Within PET-MAD-S 1.6 (machine-learned potential), tetragonal Ba2PoTe in P4/mmm is found to have a mixing enthalpy with respect to Fm-3m BaPo and Fm-3m BaTe of -0.488 meV per atom.